DFT results

r²SCAN with spin–orbit coupling run on magnesium aluminium oxide spinel (space group Fd-3m, #227), holes finished: highest power factor over relaxation time (300 K) = 34 ×10¹⁰ W/(m K² s), highest power factor over relaxation time (600 K) = 45 ×10¹⁰ W/(m K² s), highest power factor over relaxation time (900 K) = 46 ×10¹⁰ W/(m K² s)